DFT results

Q: What does GGA-PBEsol give for Y4AsPSe3 (P-6m2)?
A: The mean atomic volume is 26.5 Å³ per atom.

Q: What does MACE-MPA-0 (machine-learned potential) give for RbGaOSe (Pmm2)?
A: The mean atomic volume is 24.0 Å³ per atom.

Q: What does AM05 give for In3ScAl2N6 (P31m, #157) (uniaxial strain ∥ [11-20]: -0.8%)?
A: The mean atomic volume is 13.6 Å³ per atom.

Q: What does GGA-PBEsol give for Hf3Ta3BC5 (Cm, #8) ((001) biaxial strain, ε = +1.6%)?
A: The DOS within ~0.4 eV of EF is 0.272 states/eV per atom, the E_strain is 10.75 meV atom⁻¹ and the mean in-plane stress (negative in compression) is 8.919 GPa.

Task: estimate the GFN1-xTB (tight binding) result for InB5N3As3 (Cm, #8) (remark: without LO-TO splitting).
Answer: top zone-centre optical mode 1265 cm-1

Q: What does GGA-PBE give for MnFeAs2O6 (Cm, #8) ((001) biaxial strain, ε = +0.5%)?
A: The magnetic moment is 0.84 μB per atom.

Task: estimate the GGA-PBEsol result for 3R-CuRhO2 (ε = +1.6% along [1-100], all other strain components zero).
Answer: E_strain 1.676 meV atom⁻¹ and uniaxial tensile stress (negative in compression) 3.561 GPa

Task: estimate the PBE+D3(BJ) result for HfPtSe4 (P2/m, #10).
Answer: mean atomic volume 22.4 Å³ per atom

Q: What does PET-OMat-S (machine-learned potential) give for AgCu2Sn (F-43m, #216) (remark: without LO-TO splitting)?
A: The top zone-centre optical mode is 154 cm-1.

Task: estimate the HSE06@PBE result for GeSi2O6 (C222) (+0.8% biaxial strain in the (010) plane).
Answer: calculated direct gap Eg,dir 6.365 eV

Q: What does GGA-PBEsol give for Cu3O2Se (P-6m2) (at 5 GPa)?
A: The lattice parameter a is 3.424 Å, the lattice parameter c is 15.22 Å, the crystallographic density Dx is 6.484 g/cm³, the mean distance to the closest neighbouring atom is 1.920 Å, the minimum first-shell coordination distance d_min of Se is 1.832 Å and the maximum first-shell Se–neighbour separation r_max is 1.832 Å.

Q: What does GGA-PBE give for Li2ZnSnS4 (I-4, #82)?
A: The electron band mass is 0.37 m₀.